Simulation summary

Crystal; Space group; Functional; C33 [GPa]; C44 [GPa]; C66 [GPa]; lab value
ReB4; No. 194; rev-vdW-DF2; 1005; 170; 221; -
cubic ZnSe; -; DFT-HSE06; 86.5; 40.1; 40.1; C44 = 44.1 GPa (cubic ZnS structure)